DFT results

compound; symmetry; method; result
CsLi6BiO6; R-3m; r2SCAN; "O 2p orbital occupancy per atom 5.3; mean energy of the filled oxygen 2p states measured from the valence band edge -1.32 eV"
Ba5Ni2; C2/c; r2SCAN; "Ba 5p orbital occupancy per atom 6.0; occupied Ba 5p band center relative to the Fermi level -14.29 eV; Ni 3d orbital occupancy per atom 9.2; occupied Ni 3d band center relative to the Fermi level -1.27 eV"
Li2Sb(CO3)(PO4); P21/m; r2SCAN; "Sb 5s orbital occupancy per atom 1.6; mean energy of the filled antimony 5s states measured from the valence band edge -6.20 eV; Sb 5p orbital occupancy per atom 1.5; mean energy of the filled antimony 5p states measured from the valence band edge -4.14 eV; C 2p orbital occupancy per atom 1.4; mean energy of the filled carbon 2p states measured from the valence band edge -6.47 eV"
Ti3CrRh2; Cmmm; r2SCAN; "Ti 3d orbital occupancy per atom 2.8; occupied Ti 3d band center relative to the Fermi level -2.28 eV; Cr 3d orbital occupancy per atom 5.4; occupied Cr 3d band center relative to the Fermi level -1.28 eV; Rh 4d orbital occupancy per atom 8.3; occupied Rh 4d band center relative to the Fermi level -3.60 eV"
Ta5Nb2V; Pbam; r2SCAN; "Ta 5d orbital occupancy per atom 4.0; occupied Ta 5d band center relative to the Fermi level -1.74 eV; Nb 4d orbital occupancy per atom 4.3; occupied Nb 4d band center relative to the Fermi level -1.77 eV; V 3d orbital occupancy per atom 3.8; occupied V 3d band center relative to the Fermi level -1.47 eV"
SrLaAlO4; I4mm; r2SCAN; "La 5d orbital occupancy per atom 1.2; mean energy of the filled lanthanum 5d states measured from the valence band edge -2.17 eV; La 4f orbital occupancy per atom 0.2; mean energy of the filled lanthanum 4f states measured from the valence band edge -1.38 eV; Al 3p orbital occupancy per atom 0.6; mean energy of the filled aluminum 3p states measured from the valence band edge -3.46 eV"
La7BiBr12; R-3m; r2SCAN+rVV10; "La 5d orbital occupancy per atom 1.8; occupied La 5d band center relative to the Fermi level -3.35 eV; La 4f orbital occupancy per atom 0.2; occupied La 4f band center relative to the Fermi level -3.07 eV; Bi 6s orbital occupancy per atom 1.7; occupied Bi 6s band center relative to the Fermi level -10.86 eV"
LiPaSb2S6; R3; r2SCAN+rVV10; "S 3p orbital occupancy per atom 4.6; mean energy of the filled sulfur 3p states measured from the valence band edge -2.16 eV"